Calculated properties

1. TiCuGe2 (P4/nmm), (001) surface, ending in Ti over Ge: r2SCAN E_vac − E_F 3.56 eV
2. M-holmium orthotantalate, Ho-on-Ta antisite defect (Ho_Ta), under the most favorable growth conditions for the defect: r²SCAN with HSE06 band edges (remark: further charges may be stable) defect formation enthalpy with the Fermi energy at midgap 0.18 eV
3. hexagonal lanthanum sesquioxide (P-3m1), interstitial O complexed with Ge on the La site (O_i–Ge_La): PBE0 (remark: the host may rearrange around Ge_La–O_i(-3)) complex binding energy for Ge_La[−1] + O_i[−2] → (Ge_La-O_i)[−3] (> 0 is attractive) 0.58 eV
4. GaInAg2Te4(101) surface (I-4), Ag termination above Te, from the bulk band edges: r²SCAN+rVV10 electron affinity (EA) 4.44 eV
5. orthorhombic diantimony triselenide (Pnma), Br on the Se site (Br_Se), 4c site (0.21, 0.25, 0.31), most favorable growth conditions for this defect: r²SCAN+rVV10 with HSE06 band edges ΔE_f(q = +1) with the Fermi energy at the VBM -0.47 eV, ΔE_f(q = -1) with the Fermi energy at the VBM 1.85 eV
6. Na2Ni(SeO4)2·2H2O(01-2) surface (P-1), H termination above H, 2 O and Na: r²SCAN+U surface energy per unit area 0.29 J/m2
7. TiSi2 (titanium disilicide) (Fddd), Si-vacancy-assisted migration of Si-site As, C54: r2SCAN migration energy along [3 -1 0] 0.84 eV, highest saddle-point energy for solute jumps 0.83 eV, upper bound on the 3D migration barrier 0.94 eV
8. Cu2Sr4O7 (P21/c), missing Sr atom (v_Sr), site multiplicity 4, Wyckoff letter e, coordinates 0.29 0.73 0.44: r²SCAN with HSE06 band edges (remark: further charges may be stable) (+2/0) charge transition level above the VBM 0.35 eV, (+2/0) charge transition level below the CBM 1.82 eV, (0/−2) charge transition level above the VBM 1.08 eV, (0/−2) charge transition level below the CBM 1.09 eV